DFT results

formula	system	method	remark	vacuum-referenced energy of the slab's lowest unoccupied state after reaction and desorption of any volatile product [eV]
hydrogen-terminated silicon (111) with one Si-H bond per top-layer atom	etch step (*Si)SiI3 → *SiI + SiI2(g) (SiI2 leaving), periodic slab with a lateral area of 1.15 nm²	HSE06-D3(BJ)//r2SCAN+rVV10	its k-points omit Γ, so the gap may be too wide	-3.61